DFT results

Within PBEsol on r²SCAN geometries, Si on N's site in ZrN in Fm-3m (remark: not checked against measurements) is found to have a solution energy of Si relative to bulk Si and N<sub>2</sub> of 5.78 eV.

Substitutional ruthenium on the carbon site in molybdenum monocarbide in #187 was studied in PBEsol on r²SCAN geometries (remark: not checked against measurements; may not be converged with the cell's size), where its heat of solution of ruthenium (references: bulk Ru, diamond-phase carbon) equals 7.11 eV.

Within PBEsol on r²SCAN geometries, an extra Be atom in amorphous Al2O3 (charge 0, mean over cells' lowest sites) (remark: not checked against measurements; a learned potential made the glass; charge or spin leaves the guest in some cells) is found to have a solution energy relative to bulk Be of 0.45 eV and a dissolution energy with respect to a free Be atom of -3.54 eV.

Within PBEsol on r²SCAN geometries, substitutional copper on the aluminum site in scandium trialuminide in #221 (remark: not checked against measurements) is found to have a dissolution energy of Cu with elemental bulk Cu and Al as reference states of 0.08 eV.

an extra Rh atom in amorphous TaN (relaxed from the largest voids, mean over sites) was studied in RPBE on r²SCAN geometries (remark: not checked against measurements; a learned potential made the glass), where its solution energy relative to bulk Rh equals 0.50 eV.

Within rev-vdW-DF2 on r²SCAN+rVV10 geometries, one CO2 molecule in amorphous Si-O-C network in which 9% of the atoms are C and none are H (model stoichiometry Si<sub>42</sub>C<sub>10</sub>O<sub>64</sub>) (at one cell's lowest site, centred 2.86 Å from the nearest atom of the undisturbed glass, closest contact C to O 2.86 Å) (remark: not checked against measurements; the glass is a bond-switching model; for the intact gas, which may also react with the glass) is found to have an insertion energy (from the gas phase, negative when bound) of -0.42 eV.

One Ar atom in B- and P-doped silica glass with B:P:Si = 3:2:14 (simulated as Si<sub>28</sub>B<sub>6</sub>P<sub>4</sub>O<sub>75</sub>) (at one cell's lowest site, centred 3.1 Å from the nearest atom of the undisturbed glass, closest contact Ar to O 3.19 Å) was studied in r²SCAN+rVV10 (remark: not checked against measurements; the glass is a bond-switching model), where its insertion energy (from the gas phase, negative when bound) equals -0.26 eV and its zero-point energy correction to the solution energy equals 0.01 eV.

Within PBEsol on r²SCAN geometries, substitutional zinc on the silicon site in tantalum disilicide in #180 (rich limits set by the pure elements or spontaneous vacancies, ignoring other compounds) (remark: not checked against measurements) is found to have a solution energy of Zn under Ta-rich conditions, relative to bulk Zn of -0.06 eV and a solution energy of Zn under Si-rich conditions, relative to bulk Zn of 0.81 eV.

Within HSE06 on r²SCAN geometries, an extra Sb atom in organosilicate glass (SiCOH) with CH<sub>2</sub> as a quarter of its bridges (charge -1, Fermi level at mid-gap, mean over cells' lowest sites) (remark: not checked against measurements; the glass is a bond-switching model) is found to have a dissolution energy with respect to a free Sb atom of 1.24 eV.

an Ag atom dissolved interstitially in amorphous As<sub>2</sub>Se<sub>3</sub> (charge +1, Fermi level at mid-gap, mean over cells' lowest sites) was studied in DD-PBE0 on r²SCAN geometries (remark: not checked against measurements; a learned potential made the glass; the guest binds to a flaw of the glass in some cells), where its dissolution energy with respect to a free Ag atom equals -2.45 eV.

an Sc atom dissolved interstitially in amorphous Si<sub>3</sub>N<sub>4</sub> (charge +3, Fermi level at mid-gap, mean over cells' lowest sites) was studied in r²SCAN+rVV10 on r²SCAN geometries (remark: not checked against measurements; a learned potential made the glass; the guest binds to a flaw of the glass in some cells; the glass settled further in some cells), where its solution energy relative to bulk Sc equals -0.55 eV and its dissolution energy with respect to a free Sc atom equals -4.74 eV.

Within r²SCAN+rVV10 on rescaled r²SCAN geometries, a hydrogen interstitial defect in osmium in #194 (most stable site, H next to 6 Os, H taken from H2 gas) is found to have a solution energy without ZPE correction of 0.90 eV and a dissolution energy with r2SCAN zero-point correction of 0.93 eV.